Simulation summary

amorphous Al2O3 between Mo(110) electrodes with 6.2 more O per nm², Mo atom (bonded to 10 Mo at 2.58 to 3.23 Å and 1 Ti at 3.02 Å; bonded to the added Ti; in the electrode's outer plane) at Ti on Al's site (2.3 Å into the amorphous Al2O3 from the electrode's outer plane) in a stack | LAK ΔSCF on r²SCAN geometries (remark: atoms' shifts narrowly missed their lab check; one small model of the interface; the stack has a lower, rebuilt form; includes a wider rearrangement of the stack; atoms move off their sites) | Mo 3d5/2 XPS peak position in binding energy (EF = 0, calibrated to one measured peak): 227.96 eV | Mo 3d core-level shift (CLS) referenced to the mean binding energy within the electrode in the absence of the defect: -0.16 eV
bare (110)-oriented molybdenum surface, surface Mo atom (bonded to 10 Mo, and to Cl of the adsorbate; level with the adsorbate-free surface's top heavy atom; one of 6 alike) beside reacted SiMeCl3 (split into CH3Si (on Mo) and 3 × Cl (on Mo)), coverage 0.89 × 10¹⁴ cm⁻² | RPBE ΔSCF on r²SCAN+rVV10 geometries (remark: its lab check passed, but had no case like this; other products may be lower) | BE(Mo 3d5/2) relative to the Fermi edge with single-line experimental calibration: 227.71 eV | ΔEB(Mo 3d5/2) relative to the substrate line: -0.19 eV
clean CoSi2(111) with the surface stacking sequence Si/Co/Si, Mo atom (in Cl2MoO; bonded to O and 2 Cl, and to 3 Si and 2 Co of the surface) of reacted MoOCl4 (split into Cl2MoO (on Co and Si), Cl (on Si) and Cl (on Co and Si)), coverage 0.91 × 10¹⁴ cm⁻² | PBEsol ΔSCF on r²SCAN+rVV10 geometries (remark: its lab check passed, but had no case like this; its calibration, in a metal, may not carry over; other products may be lower; less sure for a transition metal in a compound) | BE(Mo 3d5/2) relative to the Fermi edge with single-line experimental calibration: 228.33 eV